First-principles data

ωB97M-V//r2SCAN+rVV10 gives the reaction Si-H* + Hf(MeCp)2Me(OMe) → Si-OMe* + HfH(MeCp)2Me (Hf(MeCp)2Me(OMe) = methoxo(methyl)bis(methylcyclopentadienyl)hafnium) on Si-H-terminated α-cristobalite SiO$_{2}$(101) (4.9 groups/nm²) (1.63 nm² cell) (remark: not checked against measurements) a reaction energy (from the separated reactants to the adsorbed products) of -0.45 eV, a reaction energy (from the separated reactants to the separated products) of 0.21 eV and a desorption energy of the gaseous product of 0.65 eV.
rev-vdW-DF2//r2SCAN+rVV10 gives the reaction Hf(NMe2)4 → Hf(NMe2)3* + NMe2* (Hf(NMe2)4 = tetrakis(dimethylamido)hafnium) at a full inhibitor layer of butanethiol (bound by BuSH + OH* → C4H9S* + H2O; 5.5 per nm²) on hydroxyl-covered wurtzite ZnO(0001) (bridging OH coverage 5.6 nm⁻²) (1.44 nm² cell) (remark: not checked against measurements; from a constrained structure, not a true saddle; the polar slab has an unscreened field) a transition-state energy (relative to the separated reactants) of 10.11 eV, an activation barrier (from the adsorbed state) of 10.60 eV and a shift of the transition-state energy by the inhibitor (inhibited less uninhibited surface, each at its best site) of 12.62 eV.
rev-vdW-DF2//r2SCAN+rVV10 gives the reaction Mo(MeCp)(CO)(NO)* + H2 → MoH(CO)(NO)* + MeCpH on AlN(0001), with NH2 on three in four of the top Al atoms and NH3 on the rest, carrying the product of Mo(MeCp)(CO)2(NO) → Mo(MeCp)(CO)(NO)* + CO (1.00 nm² cell) (remark: not checked against measurements; other bonds change too; the polar slab has an unscreened field; the reference surface relaxed to a lower form) a reaction energy (from the separated reactants to the adsorbed products) of 0.94 eV and a desorption energy of the gaseous product of 0.80 eV.
transition-state theory on r2SCAN+rVV10 gives the reaction HfCp2Me2 → Hf(C5H5)2Me* + Me* (HfCp2Me2 = bis(cyclopentadienyl)dimethylhafnium) at a full inhibitor layer of aniline (bound by aniline → C6H6N* + ½ H2; 2.7 per nm²) on bare W(110) (1.48 nm² cell, gas at 10 Pa) (remark: not checked against measurements; from a constrained structure, not a true saddle; its electronic state is in doubt; the final products' energy is unknown; with estimated vibrations) a log10 of the net rate per site in s⁻¹, ignoring competing reactions (150 °C) of -32.6, a log10 of the net rate per site in s⁻¹, ignoring competing reactions (250 °C) of -27.1 and a log10 of the net rate per site in s⁻¹, ignoring competing reactions (350 °C) of -23.4.
optB88-vdW//r2SCAN+rVV10 predicts that Mo(CO)6 adsorbed on a full inhibitor layer of diethyl sulfide (bound by Et2S → C2H5S* + C2H5*; 2.6 per nm²) on clean Mo(110) (1.54 nm² cell) (remark: not checked against measurements) has a molecular adsorption energy (negative if bound) of -0.66 eV.
r2SCAN+rVV10 predicts that the reaction Hf(NEtMe)4 → Hf(NEtMe)3* + NEtMe* (Hf(NEtMe)4 = tetrakis(ethylmethylamido)hafnium) on bare Co(0001) (1.47 nm² cell) (remark: this method missed its lab check on barriers; from a constrained structure, not a true saddle) has an activation barrier (from the adsorbed state) of 0.38 eV and a transition-state energy (relative to the separated reactants) of -2.22 eV.
optB88-vdW//r2SCAN+rVV10 predicts that the reaction SiMe2(NMe2)2 → SiMe2(NMe2)* + NMe2* (SiMe2(NMe2)2 = bis(dimethylamino)dimethylsilane) on distorted cubic TaN(100), bare (1.54 nm² cell) (remark: r2SCAN+rVV10 missed its lab check on barriers; a structure isn't fully relaxed; its electronic state is in doubt; the ideal slab's distortion is peculiar to this cell) has an activation barrier (from the adsorbed state) of 0.07 eV and a transition-state energy (relative to the separated reactants) of -2.16 eV.
r2SCAN+rVV10 predicts that bis(ethylcyclopentadienyl)ruthenium adsorbed on a full inhibitor layer of (tert-butyl)(dimethylamino)dimethylsilane (bound by SiMe2(tBu)(NMe2) → SiC8H20N* + ½ H2; 1.9 per nm²), less one molecule per cell, on clean Ru(0001) (1.57 nm² cell) (remark: the inhibitors move aside, over an unknown barrier) has a shortest distance from the molecule's C to the surface's Ru of 2.14 Å, a shortest distance from the molecule's Ru to the surface's Ru of 2.46 Å, a height of the precursor's Ru above the undisturbed layer's top heavy atom of -3.6 Å and a net Bader charge of the adsorbed molecule of -0.57 e.